First-principles data

bare W(110) surface, reaction [C2H5O]* + MoF6 → F* + [C2H5O]MoF5* at a full inhibitor layer of ethanol (bound by EtOH → C2H5O* + ½ H2; 6.7 per nm²), less one molecule per cell,, 1.48 nm² supercell
functional: r2SCAN+rVV10
remark: not checked against measurements; other bonds change too; the reference layer relaxed to a lower form
ΔE_rxn (separated reactants → adsorbed products): -3.47 eV
reaction energy including product desorption, relative to the separated reactants: -0.60 eV

bare Cu(111) surface, reaction HfCl4 → HfCl3* + Cl* at a full inhibitor layer of 1,2-ethanedithiol (bound by ethanedithiol → C2H5S2* + ½ H2; 6.1 per nm²), less one molecule per cell,, 1.48 nm² supercell
functional: rev-vdW-DF2//r2SCAN+rVV10
remark: not checked against measurements; a surface atom is drawn up, over an unknown barrier; the reference layer relaxed to a lower form
ΔE_rxn (separated reactants → adsorbed products): 0.78 eV